AgBSe2 [C2/c]
functional: r2SCAN
elastic constant (C46): 3.5 GPa

C4H18N2O9P2Zn [P-1]
functional: r²SCAN+rVV10
elastic constant (C44): 5.3 GPa
elastic constant (C55): 10.8 GPa
elastic constant (C66): 14.4 GPa
elastic constant (C14): 0.7 GPa
elastic constant (C15): -0.3 GPa
elastic constant (C16): 3.8 GPa